DFT results

Formula	Symmetry	Case	Theory	Remark	Result
beryllium–neon neutral-atom pair in isolation	-	lowest electronic state found, head-on collision, vs. center-of-mass energy	scalar-relativistic ωB97M-V	not checked against measurements	distance of closest approach (at 1000 eV) 0.1996 Å; distance of closest approach (at 3000 eV) 0.1052 Å
gaseous HfCl2(NH2)⁻	-	singlet, anion of: amidodichlorohafnium	ωB97X-D3(BJ)	-	Hf-Cl distance (center to ligand) 2.410 Å; Hf-N distance 2.043 Å; Cl-Hf-Cl angle 125 degrees; Cl-Hf-N angle 118 degrees
(3 NH2 + 1 NH3) per 4 top Al atoms on AlN(0001)	-	bis(acetylacetonato)dicarbonylruthenium adsorbed, slab cell with a surface area of 1.00 nm²	transition-state theory on ωB97M-V//r²SCAN+rVV10	not checked against measurements; crowded by its periodic images; the polar slab has an unscreened field	Arrhenius activation energy of molecular desorption (250 °C) 0.72 eV; log10 of the rate constant of molecular desorption in s⁻¹ (150 °C) 10.6; log10 of the rate constant of molecular desorption in s⁻¹ (250 °C) 12.3
Al on an interfacial Si site (coincidence interface, Si-terminated CoSi2(111) / β-Si3N4(0001))	-	area per solute 0.49 nm², supercell with 4:1 surface cells, rotation angle 0°, in-plane strains in Si3N4 of -1.2% and -1.2%	PBEsol	not checked against measurements; an idealized interface, with no sites tried inside the Si3N4	segregation energy from a substitutional site in bulk CoSi2 (negative if bound) (most stable site) -0.24 eV
slab model of the orthorhombic Pca21 HfO2 (011) surface (free-standing, 12 cation layers)	-	c as polar axis, F⁻ bound to the positive polar surface and F on O sites of the negative one, areal density 1 per 37 Å² each	r²SCAN+rVV10	the same calculation in HSE06 missed its lab check; the k-mesh can miss a band edge	ionisation energy (from the bulk band edge, polarization's positive face) 8.82 eV; ionisation energy (from the bulk band edge, polarization's negative face) 6.55 eV
Rh	Fm-3m, no. 225	freestanding (111) thin film (t = 0.66 nm), 3 layers of atoms, upper face decorated with ordered nitrogen adatoms (8 nm⁻²), J ∥ [10-1], T = 300 K	RPBE on rescaled r²SCAN geometries	not checked against measurements; functionals differ widely on its moments	ballistic conductance per width 11.5 G₀/nm; ballistic conductance per cross-sectional area 1.34 ×10¹⁵ S/m²; ratio to the bulk's ballistic conductance per area 0.591; ratio to the bulk's conductivity (at the same constant relaxation time) 0.321; ratio to the clean film's ballistic conductance (along the same crystal direction) 0.658
gaseous La(iPrCp)2	-	name: bis(isopropylcyclopentadienyl)lanthanum	ωB97M-V//ωB97X-D3(BJ)	-	La 5d share of the orbital emptied by vertical ionization 60 %; La 6s share of the orbital emptied by vertical ionization 26 %; C 2p share of the orbital emptied by vertical ionization 8 %; share of the orbital emptied by vertical ionization that lies outside the free atoms' occupied shells 6 %; root-mean-square radius of the orbital emptied by vertical ionization 2.2 Å
gas-phase dissociative electron attachment e⁻ + HCOOMe → CH3OCO⁻ + H	-	parent molecule: methyl formate	r²SCAN-D4//ωB97X-D3(BJ)	not checked against measurements	thermochemical threshold energy at 0 K 2.91 eV
near-interface O vacancy with added NH, for a-Al2O3 on a-In3GaZn2O8	-	0.4 Å into the a-In3GaZn2O8 from interface 1	r2SCAN	one site in one model; a lower structure may be missing; includes a wider rearrangement of the stack; not checked against measurements	binding energy (positive if bound) relative to a free NH radical (Fermi level at the VBM of amorphous In3GaZn2O8) 2.74 eV; binding energy (positive if bound) relative to a free NH radical (Fermi level at mid-gap of amorphous In3GaZn2O8) 2.15 eV
gas-phase formation of a rearranged NSi2H6⁺ ion via e⁻ + HfCl3(NSi2H6) → HfCl3 + NSi2H6⁺ + 2e⁻	-	-	PBE0-D3(BJ)//ωB97X-D3(BJ)	not checked against measurements	thermochemical threshold energy at 0 K 10.77 eV
clean (110)-oriented RuAl surface	-	surface Ru atom (bonded to 6 Al and 4 Ru, and to C of the adsorbate; 0.1 Å above the adsorbate-free surface's top heavy atom; one of 2 alike) beside reacted tricarbonyl(2,3-dimethylbutadiene)ruthenium (split into C8H10O2Ru (on Al and Ru) and CO (on Ru)), coverage 1.00 × 10¹⁴ cm⁻²	r²SCAN ΔSCF on r²SCAN+rVV10 geometries	its lab check passed, but had no case like this; its calibration, in a metal, may not carry over; other products may be lower	core-level Ru 3d5/2 binding energy (from the Fermi level, calibrated to one measured line) 278.69 eV
pristine ruthenium (0001) surface	-	one impact of a neutral 5 eV O atom, normally incident on a substrate at 0 K, aimed 0.1 Å off the outermost ruthenium atom, along a line 0.10 Å from top-layer ruthenium and 1.48 Å from ruthenium 2.0 Å beneath the top, when the projectile experiences its largest force	r2SCAN	not checked against measurements; one trajectory, not a mean	potential energy (relative to the slab at rest and the projectile far away) 4.20 eV
gas-phase dissociation SiCl(NMe2)2⁻ → Si(NMe2)2 + Cl⁻	-	-	ωB97M-V//ωB97X-D3(BJ)	not checked against measurements	dissociation energy at 0 K 0.96 eV
gaseous Cu(acac)(NCMe)	-	name: (acetonitrile)(acetylacetonato)copper	B2GP-PLYP-D3(BJ)//ωB97X-D3(BJ)	not checked against measurements; the double hybrid and the other functionals disagree	vertical ionization energy 7.80 eV; adiabatic ionization energy 7.24 eV
free-standing (101) slab of nonpolar orthorhombic (Pbcn) Hf0.5Zr0.5O2 with 8 cation layers	-	bare slab with cations ordered in alternating Hf and Zr planes, Miller indices for a 4.9 × 5.7 × 5.2 Å cell	LDA on r²SCAN+rVV10 geometries	not checked against measurements	energy of the crystal that it was cut from relative to the bulk monoclinic (P21/c) phase 194.4 meV per cation
B-substituted wurtzite GaN (8.33% cation-site substitution)	-	(0001) layer under equibiaxial strain of +1%, one Ga44B4N48 special quasi-random cell, domain-wall-free polarity inversion through the h-BN-like layered structure	PBEsol	not checked against measurements	switching barrier 435.1 meV per formula unit; energy of the reversed state relative to the start, with the dopants left in place 0.0 meV per formula unit